Computed values

ceria (CeO2) (Fm-3m, cubic), arsenic at an interstitial site (As_i); DD-RSH-CAM; distance from the As atom to its nearest neighbour, O (charge +5) 1.70 Å; distance from the As atom to its nearest neighbour, O (charge +3) 1.89 Å; distance from the As atom to its nearest neighbour, O (charge +2) 1.89 Å; distance from the As atom to its nearest neighbour, O (charge 0) 1.80 Å; distance from the As atom to its nearest neighbour, O (charge -1) 1.79 Å
clean ruthenium (0001) surface, reaction Ru(EtCp)(dmpd) → C14H19Ru* + H* (by C-H scission; Ru(EtCp)(dmpd) = (2,4-dimethylpentadienyl)(ethylcyclopentadienyl)ruthenium) at a full inhibitor layer of pyridine (bound by pyridine → pyridine*; 2.5 per nm²), less one molecule per cell,, 1.57 nm² cell, gas at 10 Pa; transition-state theory on optB88-vdW//r²SCAN+rVV10 (remark: not checked against measurements; an unconfirmed saddle; assumes that the H is carried off; with estimated vibrations); log10 of the net rate per site in s⁻¹, ignoring competing reactions (150 °C) 4.2; log10 of the net rate per site in s⁻¹, ignoring competing reactions (250 °C) 4.1; log10 of the net rate per site in s⁻¹, ignoring competing reactions (350 °C) 4.1
perovskite-phase BaTiO3 with Hf occupying 7 of the Ti sites in 8 formula units, one quasi-random cell, stress-free, space group Pm-3m; r²SCAN+rVV10 (remark: not checked against measurements); mean bond length of Ba 2.929 Å; shortest bond of Ba 2.904 Å; effective coordination number of Ba 12.0; largest displacement of Ba from its ideal site 0.03 Å; mean bond length of Hf 2.079 Å; shortest bond of Hf 2.065 Å
the gas-phase abstraction Ru(EtCp)(dmpd) + H → Ru(cyclo[C(CHCH3)CHCHCHCH])(dmpd) + H2, dmpd: 2,4-dimethylpentadienyl; ωB97M-V//ωB97X-D3(BJ) (remark: this method missed its lab check on activation energies); activation enthalpy at 298 K (from separated reactants, doublet path) 23.4 kJ/mol
Al,Ta-codoped polar orthorhombic ZrO2 (Pca2₁) with 6.25% Al and 6.25% Ta on the cation sites, stress-free, one quasi-random Zr28Al2Ta2O64 cell, lowest unconstrained path found for polarization reversal in 32 formula units; DFT (PBEsol) (remark: not checked against measurements; the saddle is unconfirmed); switching barrier 14.4 meV per formula unit
L21 InAu2Sc, r2SCAN structure; r²SCAN + SOC + Boltzmann transport with a constant mean free path (remark: the same calculation in r2SCAN missed its lab check; the mean Hall coefficient's sign depends on the scattering that is assumed); ordinary weak-field Hall coefficient at 295 K (negative if electron-like) -0.299 ×10⁻¹⁰ m³/C
amorphous Si4O5N2, one Kr atom; transition-state theory on PBE0-D3(BJ) on r²SCAN+rVV10 geometries (remark: not checked against measurements; a learned potential made the glass; uncertain by an order of magnitude or more; a real film may be far more permeable); log10 of the permeability in mol/(m s Pa) (dilute gas, 25 °C, median over 5 cells) -66.1; log10 of the permeability in mol/(m s Pa) (dilute gas, 200 °C, median over 5 cells) -46.9; log10 of the permeability in mol/(m s Pa) (dilute gas, 400 °C, median over 5 cells) -37.2; log10 of the permeability in mol/(m s Pa) (dilute gas, 900 °C, median over 5 cells) -27.3
amorphous SiOCN with 11% H (modelled as Si40O40N18C10H14), one Ar atom, at one cell's bottleneck, in a ring of 7 Si, 2 N and 5 O atoms, centred 1.81 Å from the nearest atom of the undisturbed glass, closest contact Ar to O 2.50 Å; r²SCAN+rVV10 (remark: the glass is a bond-switching model); length of the hop over the barrier 7.7 Å; largest net move of an atom of the glass in the hop over the barrier 0.0 Å; barrier of that single hop from its shallower side (at coarser settings) 2.91 eV; barrier of that single hop from its deeper side (at coarser settings) 2.92 eV
alpha-Al2O3 (R-3c, rhombohedral), magnesium on the aluminum site complexed with an oxygen vacancy defect (Mg_Al–Vac_O), charge 0, spin 1/2, about C1 symmetry, nucleus: Al with 5 O at 1.84 to 1.96 Å, with the most spin; PBEsol on HSE06 geometries (remark: the isotropic part lacks core polarization); isotropic ²⁷Al hyperfine coupling a 206 MHz; axial ²⁷Al hyperfine coupling b (A∥ = a + 2b) 15.8 MHz
otherwise H-terminated Si(110), band of the bend of SiH bonded to three Si (mixed with the bend of H bonded to Ge and Si; 2 modes per cell) at the reacting site after the step GeH3* → GeH* + H2(g) (at two bonded surface atoms (Si-GeH3 and Si-H)), 1.3 nm² cell; r²SCAN+rVV10 (remark: the product may have lower forms); share of the named motion in the band 70 %
perovskite SrTiO3 with 1 Al for Ti and 1 F for O in 8 formula units, lowest arrangement found, stress-free, space group P1, pseudocubic axes a ≤ b ≤ c; DFT (PBEsol) (remark: the same calculation in PBEsol on the r2SCAN+rVV10 structure missed its lab check; its symmetry isn't settled); optical permittivity along a 5.78; optical permittivity along b 5.80; optical permittivity along c 5.55
Ruddlesden–Popper (RP) compound Ba3Sn2O7, stress-free, space group I4/mmm, the ideal Ruddlesden-Popper cell's axes a ≤ b; DFT-LDA (remark: this method missed its lab check); lattice constant a 4.100 Å; lattice constant b 4.100 Å; lattice constant c 21.212 Å; volume per formula unit 178.29 Å³
α-cristobalite SiO2(101) with 4.9 single silanols per nm², etch step (*O)2GeF2 + HCl(g) → (*O)GeClF2 + *OH (HCl breaking the Ge-O back bond; once the site has reacted with 1 HF; Ge in place of the reacting Si atom), 1.63 nm² cell; HSE06-D3(BJ)//r²SCAN+rVV10; computed gap of the thin slab with its surface states (before the step) 7.48 eV; highest occupied level of the slab (before the step, relative to vacuum) -9.28 eV; lowest unoccupied level of the slab (before the step, relative to vacuum) -1.80 eV; computed gap of the thin slab with its surface states (with the products adsorbed) 6.67 eV
polar orthorhombic (Pca21) HfO2 with Ca on 3.12% of the cation sites and compensating vacancies on 1.56% of the O sites, (111) film at +2% biaxial strain, one quasi-random Hf31CaO63 cell, uniform polarization reversal with oxygen crossing the cation planes, through Pbcm; r²SCAN+rVV10; mean travel of the anions relative to the cations 0.745 Å; effective charge of an anion over its travel -2.03 e
isolated slab with 2 metal-atom layers built from bulk ferroelectric Pca21 Hf0.5Zr0.5O2 in the (111) orientation, polar axis c, Hf and Zr in alternate planes, with 1 × (F⁻ added on the positive face and O replaced by F on the negative face) per 45 Å² cell; r²SCAN+rVV10 (remark: not checked against measurements); mean bond length in cation layer 1 (counted from the polarization's positive face) 2.113 Å; mean bond length in cation layer 2 (counted from the polarization's positive face) 2.111 Å
the gas-phase abstraction SiH2I2 + H → SiHI2 + H2; ωB97M-V//ωB97X-D3(BJ); Eckart tunneling factor at the highest transition state (100 °C) 1.6; Eckart tunneling factor at the highest transition state (200 °C) 1.4; Eckart tunneling factor at the highest transition state (300 °C) 1.2; Eckart tunneling factor at the highest transition state (400 °C) 1.2